First-principles data

We ran DFT-HSE06 on CsK2Ag3C6 (C2/m) (remark: doubtful: it includes the strain energy of another functional's geometry) and found that its ΔE<sub>mix</sub> vs. P4/mmm CsAgC<sub>2</sub> and P4/mmm KAgC<sub>2</sub> is 12.97 meV atom⁻¹.